Q: What does r²SCAN give for diffusion of the Al self-interstitial in bulk RuAl (remark: this method missed its lab check; the defect's lowest form includes an antisite, and might come apart; a path might leave an antisite behind)?
A: The activation barrier for migration is 0.54 eV.

Q: What does r2SCAN+rVV10 with HSE06 band edges give for a Ge atom occupying a Sb lattice site in rhombohedral antimony telluride (optimal growth conditions for doping, Ge at 0 eV and Sb at -0.14 eV on a chemical-potential scale where the pure elements are 0) (remark: an unsure finite-size correction; not checked against measurements)?
A: The formation energy (charge -1, Fermi level at VBM) is 0.10 eV and the defect formation energy at mid-gap is -0.12 eV.

Task: estimate the HSE06 on r2SCAN geometries result for an In atom (bonded to 6 O; 3.48 Å from the defect) at an O vacancy (charge 0; the missing O was bonded to 2 In and 1 Ga; nearest metals Ga at 1.6 Å, In at 1.7 Å, In at 2.5 Å, In at 3.5 Å and In at 3.5 Å) in a-InGaZnO4 model prepared by cooling at 270 K/ps (remark: such values missed their lab check, which had only other elements; a learned potential made the glass).
Answer: indium-115 quadrupolar coupling C_Q -218 MHz

Q: What does r2SCAN-D4//ωB97X-D3(BJ) give for the gas-phase dissociative electron attachment e⁻ + InMe(NH2) → In(NH2) + CH3⁻ (remark: not checked against measurements)?
A: The Eth (thermochemical, 0 K) is 0.89 eV.

Q: What does r2SCAN ΔSCF on r2SCAN+rVV10 geometries give for a surface Ge atom (bonded to 4 Ge; 2.0 Å below the surface's top heavy atom; one of 12 alike) of H-capped Ge(110) with H bonded 1:1 to the top-layer Ge atoms (remark: a 3p hole stands in for the 3d one)?
A: The Ge 3d5/2 CEBE (vs. vacuum, calibrated to one measured line) is 33.70 eV, the Ge 3d5/2 binding energy shift relative to the substrate peak is 0.04 eV, the Ge 3d5/2 BE shift from the substrate line (initial-state part only) is 0.00 eV and the Ge 3d5/2 XPS shift due to final-state effects, measured from the substrate's own peak is 0.04 eV.

Q: What does r2SCAN+rVV10 give for NF3 on fluorinated monoclinic HfO2(001) with F_br at 7.6 nm⁻² (non-dissociative adsorption, θ = 0.95 nm⁻²) (remark: one of several forms of this termination; the surface is metastable, as it has a lower form; at best metastable, as a reacted form is lower in r2SCAN+rVV10)?
A: The total Bader charge summed over the adsorbate atoms, net of nuclear charge is 0.02 e and the VL shift upon adsorption is -0.28 eV.

Q: What does r2SCAN+rVV10 give for the reaction [C8H11O2Si]* + Mo(CO)6 → [C8H11O2Si]Mo(CO)5* + CO at a full inhibitor layer of trimethoxy(phenyl)silane (bound by SiPh(OMe)3 + H* → SiC8H11O2* + CH4O; 2.1 per nm²), less one molecule per cell, on a-SiO2 slab with 4.1 surface OH per nm² (simulation cell cross-section 1.45 nm²) (remark: one patch of a glass that a learned potential made; the reference layer relaxed to a lower form; the slab has a lower form)?
A: The reacting Mo···O separation at the transition state is 2.79 Å and the reacting Mo···C separation at the transition state is 2.84 Å.

Task: estimate the PBEsol on r2SCAN+rVV10 geometries result for Y substituting for Hf paired with an O vacancy at the 180° domain wall on (010) in polar orthorhombic (Pca2₁) Hf0.5Zr0.5O2 (Pbca-like wall with tetragonal mode reversed and polar layers in registry, layered cation order along c, q = +1, defect pair at (0, 0, 0) and (0.25, -0.25, 0.25) in the nonpolar parent cell, 3-fold coordinated O site, one pair per 53 Å² of wall, wall motion with O passing through the cation plane) (remark: not checked against measurements; uncorrected for its images' field, which can attract the wall).
Answer: energy barrier for the domain wall to step through the defect in the easier direction 0.876 eV, activation energy for the domain wall to step through the defect (harder direction) 0.984 eV, overall migration barrier of the domain wall past the defect in the easier direction 0.951 eV and largest overall uphill energy for the domain wall to get past the defect, harder of the two directions 0.984 eV

Q: What does scalar-relativistic r2SCAN give for an isolated pair of neutral K and Pb atoms (lowest electronic state found, the interaction energy over the bare nuclei's repulsion) (remark: not checked against measurements)?
A: The φ(r = 0.7 Å) is 0.0230, the φ(r = 0.8 Å) is 0.0161 and the φ(r = 0.9 Å) is 0.0115.

Task: estimate the LAK on r2SCAN geometries result for an O atom (bonded to 3 In and 1 Zn; 3.32 Å from the defect) at an O vacancy holding one H (charge -1; as H on metal; the missing O was bonded to 2 In and 1 Zn; nearest metals In at 1.9 Å, Zn at 2.1 Å, In at 2.2 Å, In at 3.2 Å and Zn at 3.6 Å) in amorphous In-Zn-O with In:Zn = 1:1 (remark: such values missed their lab check; a learned potential made the glass; the structure isn't a minimum in HSE06; it may ionize in a larger cell; metals trap two of the electrons, and in HSE06 such forms are almost never as stable as charge +1).
Answer: ¹⁷O quadrupolar coupling constant C_Q -2.65 MHz

Q: What does rev-vdW-DF2 with spin-orbit coupling give for a 6-layer stack of H-MoTe2 in AbA BcB CaC AbA BcB CaC stacking (stacking listed bottom to top, anions in uppercase) (remark: not checked against measurements)?
A: The site-averaged electrostatic potential difference φ_2 − φ_1 (layers indexed bottom to top) is -49.6 mV, the site-averaged electrostatic potential difference φ_3 − φ_2 (layers indexed bottom to top) is -59.5 mV, the site-averaged electrostatic potential difference φ_4 − φ_3 (layers indexed bottom to top) is -59.4 mV, the site-averaged electrostatic potential difference φ_5 − φ_4 (layers indexed bottom to top) is -59.5 mV and the site-averaged electrostatic potential difference φ_6 − φ_5 (layers indexed bottom to top) is -65.4 mV.

Q: What does RPBE on rescaled r2SCAN geometries give for an isolated 0.22 nm thick (110) slab of tungsten (Im-3m, no. 229) (1-atom-thick layer)?
A: The electronic density of states at the Fermi energy, N(EF) is 1.85 states/(eV atom).

Q: What does scalar-relativistic r2SCAN give for a single gas-phase pair of neutral Y and Bi atoms (lowest of the calculated electronic states)?
A: The relative energy E_rel of the second-lowest vs. the lowest electronic configuration found at 1.4 Å is 0.52 eV, the relative energy E_rel of the second-lowest vs. the lowest electronic configuration found at 1.5 Å is 0.57 eV, the relative energy E_rel of the second-lowest vs. the lowest electronic configuration found at 1.6 Å is 0.45 eV, the relative energy E_rel of the second-lowest vs. the lowest electronic configuration found at 1.8 Å is 0.15 eV, the relative energy E_rel of the second-lowest vs. the lowest electronic configuration found at 2 Å is 0.18 eV and the relative energy E_rel of the second-lowest vs. the lowest electronic configuration found at 2.2 Å is 0.42 eV.

Q: What does harmonic transition-state theory on optB88-vdW//rev-vdW-DF2 give for Si2H6(ads) → SiH3SiH2(ads) + H(ads) on acetylacetonate-covered Ru(0001) (1.9 ligands/nm²) (1.59 nm² cell, acac: acetylacetonate) (remark: the same calculation in rev-vdW-DF2 missed its lab check on clean surfaces' barriers; an adsorbate has partly split; an adsorbed state may be short-lived)?
A: The common logarithm of the rate constant of the back reaction in s⁻¹ per site, at 300 °C and unit coverages is 12.1.

Task: estimate the r2SCAN+rVV10 result for a 6-atom indium nucleus on the graphene surface (minimum-energy piled-up or vertical arrangement).
Answer: r_min(In-In) within the cluster 2.87 Å, minimum distance to surface C atoms 3.62 Å, net Bader charge of the cluster 0.10 e, cluster net spin magnetic moment from Hirshfeld analysis 2.0 μ_B and energy to detach the cluster from the support with its shape held frozen (positive if bound) 0.68 eV

Q: What does ωB97X-D3(BJ) give for gaseous Ga(EtCp)⁺ (doublet, cation of: (ethylcyclopentadienyl)gallium)?
A: The min. Ga-C distance (centre to ligand) is 2.691 Å and the maximum centre-to-ligand Ga–C distance is 2.730 Å.

Q: What does r2SCAN on r2SCAN+rVV10 geometries give for a C atom (in C6H6, which has no bond to the surface; bonded to H and 2 C; one of 6 alike) of reacted (benzene)(1,3-cyclohexadiene)ruthenium (split into C6H8Ru (on Mo and O) and C6H6 (with no bond to the surface)) on Mo(110) with half a monolayer of O adsorbed at three-fold hollows in a (2×1) pattern (surface concentration Γ = 0.89 nm⁻²) (remark: other products may be lower; a charge-transfer final state, so the main line may lie higher)?
A: The C Bader charge (core-hole state, incl. hole charge) is -1.28 e and the gain in QTAIM electron population of the adsorbate due to the core hole (exaggerates the charge transfer) is 0.61.

Task: estimate the HSE result for a Si dangling bond (backed by two Si and one O) with added H near the interface of La-doped HfO2/SiO2 on Si(001) (0.5 Å into the silicon from its upper (001) interface with SiO2 (interface 1)) (remark: one site in one model; a lower structure may be missing; this method missed its lab check).
Answer: passivation energy relative to H2 molecules (negative if exothermic) with the Fermi level at Si midgap -1.37 eV

Task: estimate the DD-RSH-CAM result for a F atom occupying an O lattice site in ferroelectric lithium niobate (remark: this method missed its lab check on levels).
Answer: PL FWHM (300 K, hole capture, initial charge 0) 0.77 eV

Task: estimate the B2GP-PLYP-D3(BJ)//ωB97X-D3(BJ) result for e + Mo(CO)2(PH3) → CO + Mo(CO)(PH3)+ + 2e (dissociative ionization, gas phase) (remark: not checked against measurements).
Answer: Eth (thermochemical, 0 K) 8.81 eV

Task: estimate the PBE0-D3(BJ)//ωB97X-D3(BJ) result for the gas-phase dissociative ionization e⁻ + InMe(NiPr2) → In(NiPr2)⁺ + CH3 + 2 e⁻ (remark: not checked against measurements).
Answer: Eth (thermochemical, 0 K) 7.25 eV

Q: What does DD-r2SCAN give for the complex formed by a Si atom occupying an Al lattice site and the H interstitial in corundum (alumina) (lowest formation energy configuration for each q) (remark: the pair may not be bound; not checked against measurements)?
A: The transition level ε(+2/0) measured from the VBM is 6.21 eV, the shift per unit pressure of the (+2/0) defect level measured from the valence band edge, ET − EV is 15 meV/GPa and the pressure coefficient of the energy separation from the (+2/0) level up to the CBM is 35 meV/GPa.

Q: What does r²SCAN give for a Ga atom (bonded to 5 O and 1 H; to 5 O without the defect; 2.05 Å from the defect) at interstitial H (charge -1; as H on metal; nearest metals Zn at 1.5 Å, Ga at 2.1 Å, In at 2.6 Å, In at 3.2 Å and Ga at 3.5 Å) in a-In–Ga–Zn–O with cation ratio In:Ga:Zn = 2:1:1 (remark: such values missed their lab check; a learned potential made the glass; usually not the lowest form at this charge)?
A: The ⁷¹Ga QCC (C_Q) is 16.1 MHz and the EFG tensor asymmetry is 0.19.

Q: What does PBE0-D3(BJ)//ωB97X-D3(BJ) give for the gas-phase dissociative ionization e⁻ + AlMe2(hfac) → AlMe(hfac) + CH3⁺ + 2 e⁻ (hfac: hexafluoroacetylacetonato) (remark: not checked against measurements)?
A: The Eth (thermochemical, 0 K) is 12.50 eV.